r2SCAN+U+rVV10 predicts that AgBr8Mn2Tl in P-3 has a quadrupole coupling size (Mn) of 1.78 MHz and a highest NQR line (Mn) of 0.533 MHz.
DFT-r2SCAN predicts that Ni2Rh2AsP in P4mm has a quadrupole coupling size (As) of 32.4 MHz, a highest NQR line (As) of 16.2 MHz, a field gradient Vzz (P) of -2.22 ×10²¹ V/m² and a field gradient's asymmetry (P) of 0.00.
DFT-r2SCAN gives As2CsRu2 in I4/mmm a quadrupole coupling size (Ru) of 39.7 MHz, a highest NQR line (Ru) of 11.9 MHz, a field gradient Vzz (As) of -5.07 ×10²¹ V/m², a field gradient's asymmetry (As) of 0.00, a quadrupole coupling size (As) of 38.2 MHz and a highest NQR line (As) of 19.1 MHz.
DFT-r2SCAN gives Ge2MnVY in I-4m2 a quadrupole coupling size (Ge) of 40.8 MHz and a highest NQR line (Ge) of 6.58 MHz.
r2SCAN+rVV10 gives KMgPaTe3 in P2_1/m a quadrupole coupling size (Mg) of 2.32 MHz and a highest NQR line (Mg) of 0.622 MHz.
DFT-r2SCAN gives B6CaMo2 in Immm a quadrupole coupling size (Mo) of 3.73 MHz and a highest NQR line (Mo) of 1.11 MHz.
DFT-r2SCAN predicts that chalcopyrite CaGeN2 has a quadrupole coupling size (Ge) of 24.1 MHz, a highest NQR line (Ge) of 4.02 MHz, a field gradient Vzz (N) of 4.20 ×10²¹ V/m², a field gradient's asymmetry (N) of 0.29, a quadrupole coupling size (N) of 2.08 MHz and a highest NQR line (N) of 1.71 MHz.
DFT-r2SCAN gives Hf4ScZr4 in I4/mmm a quadrupole coupling size (Hf) of 23.5 MHz, a highest NQR line (Hf) of 4.66 MHz, a field gradient Vzz (Zr) of -2.01 ×10²¹ V/m², a field gradient's asymmetry (Zr) of 0.55, a quadrupole coupling size (Zr) of 8.57 MHz and a highest NQR line (Zr) of 2.44 MHz.
r2SCAN+rVV10 predicts that NaCuPuTeSe2 in P21/m has a quadrupole coupling size (Cu) of 12.0 MHz, a highest NQR line (Cu) of 6.16 MHz, a field gradient Vzz (Te) of 24.1 ×10²¹ V/m² and a field gradient's asymmetry (Te) of 0.97.
r2SCAN+rVV10 predicts that ordered Cs2.5Li0.5Sb in P6_3/mmc has a quadrupole coupling size (Sb) of 4.09 MHz and a highest NQR line (Sb) of 1.23 MHz.
DFT-r2SCAN predicts that AsNV2 in P6_3/mmc has a quadrupole coupling size (As) of 94.5 MHz, a highest NQR line (As) of 47.3 MHz and a field gradient Vzz (N) of -0.01 ×10²¹ V/m².
r2SCAN+rVV10 predicts that C18H26N2O14S2 in P-1 has a quadrupole coupling size (S) of 4.45 MHz and a highest NQR line (S) of 2.32 MHz.